| compound | system | functional | remark | bond length between adsorbate Cl and surface Ta [Å] | z − z(top heavy atom of the adsorbate-free surface) [Å] |
|---|---|---|---|---|---|
| bare cubic TaN(100), distorted | Cl atom (bonded to Ta of the surface; one of 2 alike) of reacted SOCl2 (split into OS (on Ta) and 2 × Cl (on Ta)), coverage 0.65 per nm² | r²SCAN+rVV10 | the thin slab distorts; the surface is metastable, as it has a lower form; other products may be lower | 2.38 | 1.8 |